We ran r2SCAN+D3(BJ) on a (11-20)-oriented surface of hafnium niobium tungsten carbide (HfNbWC3) (space group P3m1) (6.3 Å thick film) and found that its density of states within about 0.2 eV of the Fermi energy is 0.457 states/eV per atom.